DFT results

At the DFT-r2SCAN level, the (100) surface of Heusler Co2FeGe (space group Fm-3m) (ending in FeGe over 2 Co) shows an electron work function of 4.12 eV. At the r²SCAN+rVV10 with HSE06 band edges level, interstitial Te in BaSc2Te4 (space group Pnma) (in the growth that favours it most) (remark: further charges may be stable) shows a formation energy at the VBM for charge state 0 of 1.81 eV and a formation energy at the VBM for charge state -2 of 3.82 eV. At the DFT-r2SCAN level, a Rb2UO2Cl4·2H2O(001) slab (space group P-1, no. 2) (top layer H (out of ClH), then OH, Cl (out of ClH) and Rb) shows a specific surface energy of 0.19 J/m². According to r²SCAN+rVV10, an Y2Se3(103) slab (space group Fddd, no. 70) (top layer Y2Se3, then Y2Se3, from the bulk band edges) has a CBM depth below vacuum of 3.91 eV. According to DFT-HSE06, an O-on-N substitution (O_N) in w-AlN (remark: shallow levels aren't counted) has a most positive stable net charge of 1 e and a lowest stable charge state q_min of -1 e. At the r²SCAN with HSE06 band edges level, a F-on-O substitution (F_O) in ordered Hf0.5Ti0.5O2 (space group I4_1/a, no. 88) (remark: further charges may be stable) shows a photoluminescence linewidth at room temperature for recombination of a valence-band hole with the defect in charge state 0 of 0.64 eV. According to DFT-HSE06, a Ba3Fe2O5Te(101) slab (space group P4/mmm, no. 123) (top layer a half-occupied layer of BaTe, then O, from the bulk band edges) has a CBM depth below vacuum of 2.16 eV. At the DFT-HSE06 level, F on O's site in BaSr2O3 (space group P-3m1) (site 2d at 1/3 2/3 0.82) (remark: further charges may be stable) shows a charge-state transition level (+/0) referenced to the VBM of 4.14 eV and a charge-state transition level (+/0) under the CBM of 0.01 eV. At the r²SCAN+rVV10 with HSE06 band edges level, O on S's site in NbS3-I (space group P-1) (site 2i at 0.38 0.38 0.19, in the growth that favours it most) shows a defect formation energy at mid-gap of 1.20 eV. At the r²SCAN with HSE06 band edges level, Al on Zn's site in Sr2ZnSi2O7 (space group P-421m) (in the growth that favours it most) shows a defect formation energy at mid-gap of -0.85 eV. According to DFT-HSE06, the (001) surface of Pb2O(SO4) (space group C2/m) (ending in O over S, from the bulk band edges) has an ionization potential (IP) of 7.92 eV. According to DFT-r2SCAN, a NaH3Se2O6(001) slab (space group P2_1/c, no. 14) (top layer O, then HSe, from the bulk band edges) has an ionization potential (IP) of 6.60 eV. At the DFT-r2SCAN level, B diffusing interstitially in rock salt MgO (space group Fm-3m, no. 225) (charge state -1, unpaired electrons: 2) shows a migration barrier for 3D diffusion of 3.04 eV. In the lab, YB4 (P4/mbm) shows a formation enthalpy of -261.7 kJ/mol (UB4 type, 298 K, reaction calorimetry with Pt). According to DFT-r2SCAN, YB4 (space group P4/mbm, no. 127) has a formation energy of -0.66 eV/atom. At the DFT-r2SCAN level, a Heusler Co2MnSn(100) slab (top layer 2 Co, then MnSn) shows an electron work function of 4.20 eV. According to r²SCAN+U, a GaVO3(10-10) slab (space group P6_3/mmc, no. 194) (top layer GaO2, then V2O2) has an azimuthally averaged tensile surface stress of 4.2 N/m. According to r²SCAN+rVV10, a neutral Pm vacancy defect (v_Pm) in Nd4PmTm3Se8 (space group R-3m, no. 166) (Pm-rich limit) has an unrelaxed formation energy E_f of 1.39 eV. At the DFT-HSE06 level, a Zr-on-La substitution (Zr_La) in BaLa2PtO5 (space group P4/mbm, no. 127) (remark: further charges may be stable) shows a charge-state transition level (+/-) referenced to the VBM of 2.74 eV, a charge-state transition level (+/-) under the CBM of 0.93 eV, a charge-state transition level (-/3-) referenced to the VBM of 2.90 eV and a charge-state transition level (-/3-) under the CBM of 0.77 eV. According to DFT-HSE06, a Se-on-Zn antisite defect (Se_Zn) in ordered ZnSe0.75S0.25 (space group R3m, no. 160) (3a (0, 0, 0)) (remark: further charges may be stable) has a charge-state transition level (2+/+) referenced to the VBM of 0.15 eV, a charge-state transition level (2+/+) under the CBM of 2.32 eV, a charge-state transition level (+/0) referenced to the VBM of 0.49 eV, a charge-state transition level (+/0) under the CBM of 1.98 eV, a charge-state transition level (0/2-) referenced to the VBM of 1.75 eV and a charge-state transition level (0/2-) under the CBM of 0.72 eV. At the DFT-r2SCAN level, a Ca2AgSi3(111) slab (space group Fmmm, no. 69) (top layer 2 Si, then 2 Ca) shows an outward relaxation of surface Si atoms relative to the slab center of -0.21 Å. At the DFT-r2SCAN level, a NiAs-type CrTe(10-12) slab (top layer Te, then 2 Cr) shows a local moment on the chromium atoms nearest the surface of 3.88 Bohr magnetons. According to DFT-r2SCAN, a Hf2TiIr2In3(010) slab (space group Amm2, no. 38) (top layer TiIn, then In) has an electron work function of 4.14 eV. According to DFT-HSE06, a Hg2ZnS3(110) slab (space group Cmc2_1, no. 36) (top layer HgS, then HgS, from the bulk band edges) has an ionization potential (IP) of 6.09 eV. According to DFT-HSE06, a RbBiSiS4(10-2) slab (space group P2_1/c, no. 14) (top layer Bi, then 2 S, from the bulk band edges) has an ionization potential (IP) of 5.99 eV.